Calculated properties

The O_N–C_Si center in β-N4Si3 (charge 0, spin 1/2, on the N site with 3 Si at a mean 1.73 Å, about Cs symmetry) was studied in r2SCAN on HSE06 geometries, where its integrated spin density summed over all C sites equals 0.65 electrons, its integrated spin density summed over all N sites equals 0.23 electrons, its integrated spin density summed over all O sites equals 0.00 electrons and its integrated spin density summed over all Si sites equals 0.12 electrons.
N on O's site in amorphous InGaZnO4 (at an O site originally bonded to Ga at 1.88 Å, Ga at 1.96 Å, Zn at 2.08 Å, In at 2.28 Å, Fermi level at the conduction band minimum, against ½N2 and ½O2) was studied in HISS (remark: a learned potential made the glass; not checked against measurements, and a related check on crystals missed; a single hole may be bound too weakly; one site in one model), where its formation energy in charge state 0 equals 5.02 eV.
the aqueous cleavage of the Si-H bond of Si(OSiH3)3-H (a cluster model of silicon's native oxide) by water (helped by F⁻) (3 further explicit waters, etchant at 1 mol/L, associative path) was studied in ωB97M-V/SMD//B3LYP-D4 (remark: this method missed its lab check), where its Eel(reactant complex) − Eel(separated reactants) equals -28.8 kJ/mol, its TS1 electronic energy relative to infinitely separated reactants (Si-O bond forming, H transferring) equals 7.3 kJ/mol, its Eel(adduct intermediate) − Eel(separated reactants) equals -12.0 kJ/mol, its relative electronic energy of TS2 (Si–H scission with H transfer, separated reactants = 0) equals 23.1 kJ/mol and its electronic energy of the post-reaction complex with respect to the separated reactants equals -108.6 kJ/mol.
Within CCSD(T)//ωB97X-D3(BJ), gaseous GaH2(NHMe) (name: dihydrido(methylamido)gallium) is found to have a first vertical ionization energy of 8.98 eV.
Within ωB97M-V//ωB97X-D3(BJ), gaseous MnBr(CO)⁻ (anion of: bromo(carbonyl)manganese) (remark: spin-contaminated; the ion may have a lower form) is found to have a multiplicity of the electronic ground state of 4.
Within r²SCAN, a Pd_W center in W (remark: the same calculation in PBEsol missed its lab check) is found to have a V_rel of -0.6 Å³, a dE_f/dε for biaxial strain in the (110) plane, tension positive of 14 meV/% and a slope of defect formation energy vs. axial tensile strain, uniaxial stress in the [100] direction of 6 meV/%.
Within rev-vdW-DF2, an ordered monolayer of the silanetriol C11H26O3Si (O-H* + R-Si(OH)3 → O-Si(OH)2R* + H2O, R = undecyl) on silanol-terminated alpha-quartz SiO2(0001) (9.7 OH nm⁻², all geminal) (4.87 molecules per nm², 1 per cell) (remark: the silanes aren't cross-linked; includes a rearrangement of the surface) is found to have a count of tail torsion angles in the gauche state of 0 per cell, an average number of bonds between adsorbate and surface, Nb of 1 per molecule and a length of the bond between the molecule's silicon atom and the surface oxygen atom of 1.64 angstrom.
Within r2SCAN+rVV10, sodium adatom on a free-standing trigonal-prismatic (2H) MoSe2 monolayer is found to have a most stable charge state for EF at midgap of 1 e.
The V_O–N_O center in β-Ga2O3 (charge +1, on the Ga site with 4 O at 1.84 to 1.87 Å, the O site with 4 Ga at 1.87 to 2.08 Å and the O site with 4 Ga at 1.87 to 2.08 Å) was studied in r²SCAN, where its net atomic charge from Bader analysis for one O atom 4.4 Å from the center of the defect equals -1.30 e, its net atomic charge from Bader analysis for one Ga atom 4.7 Å from the center of the defect equals 1.83 e and its net atomic charge from Bader analysis for one Ga atom 4.9 Å from the center of the defect equals 1.90 e.
Within r²SCAN, the Cu(111)/Si-terminated 3C-SiC(111) coincidence interface containing In (substituting on the most open Cu site, one solute atom per 0.72 nm², matched at 13:9 surface cells, rotated by 13.9°, SiC strained by -1.4% and -1.4%) (remark: not checked against measurements; an idealized interface, with no sites tried inside the SiC) is found to have an energy of the segregated solute minus that of the solute on a substitutional site in bulk Cu of 0.06 eV.
isolated Y atom on free-standing monolayer h-BN with a tetravacancy (one N and its 3 neighbours removed) whose 6 rim sites are occupied by O (where it lands) was studied in r2SCAN+rVV10 (remark: this method missed its lab check), where its normal distance to the central plane of the 2D layer equals 0.10 angstrom.
Within non-spin-polarized r2SCAN+rVV10//rev-vdW-DF2 in VASP, the reaction Al(CH3)* → Al* + CH3* on IrAl(110) (remark: the same calculation in rev-vdW-DF2 missed its lab check; these minima needn't be the lowest) is found to have a forward energy barrier measured from the nearest reactant-side minimum along the reaction path of 1.884 eV and a reverse barrier height measured from the first local minimum past the saddle point of -0.022 eV.
Within rev-vdW-DF2, CH3C(CH2)CC(CH2)CH3 adsorbed on Ru(10-11) is found to have a shortest C-Ru distance (adsorbate C, surface Ru) of 2.05 angstrom, a shortest H-Ru distance (adsorbate H, surface Ru) of 1.90 angstrom, a longest C–H bond in the adsorbed species of 1.17 angstrom and a longest carbon-carbon bond length in the adsorbate of 1.51 angstrom.
Within RPBE//rev-vdW-DF2, the reaction acac* → CH3C(O)CHC(CH2)O* + H* on Al-terminated θ-CuAl2(001) (acac: acetylacetonate) (remark: the surface itself rearranges) is found to have an intrinsic activation energy of the surface step, from the adsorbed reactant of 1.22 eV.
The reaction Mo(MeCp)(CO)2(NO) → Mo(MeCp)(CO)(NO)* + CO (Mo(MeCp)(CO)2(NO) = dicarbonyl(methylcyclopentadienyl)(nitrosyl)molybdenum) on non-crystalline Al2O3 with 7.2 surface OH groups per square nanometer (1.11 nm² cell, gas at 10 Pa) was studied in transition-state theory on optB88-vdW//r2SCAN+rVV10 (remark: r2SCAN+rVV10 missed its lab check on sticking probabilities; one patch of a glass that a learned potential made; the slab has a lower form), where its Arrhenius activation energy of the reaction from the adsorbed state at 250 °C equals 1.24 eV, its log10 of the first-order rate constant for reaction of the adsorbed species, in s⁻¹, at 250 °C equals 0.0, its decadic logarithm of the reverse reaction rate constant, k in s⁻¹, at 250 °C equals 7.2 and its decadic logarithm of the reaction probability per incident molecule at 250 °C equals -7.8.
Within ωB97M-V/SMD//B3LYP-D4, the Si-N cleavage reaction in the SiN_x wet etch by aqueous H3PO4 (model cluster Si(NHSiH3)F2-NHSiH3) (3 further explicit waters, etchant at 1 mol/L, associative path) (remark: this method missed its lab check; ωB97M-V's Si-N barriers are far below those from measured etch rates) is found to have a gas-phase electronic energy term in the Gibbs free energy barrier ΔG‡ at 25 °C of -77.8 kJ/mol, an implicit solvation term in ΔG‡ (25 °C) of 47.8 kJ/mol, a ZPE contribution to ΔG‡ at 25 °C of 3.5 kJ/mol, a thermal correction to ΔH‡ at 25 °C (ZPE not included) of -4.2 kJ/mol and a −TΔS‡ at 25 °C of 66.2 kJ/mol.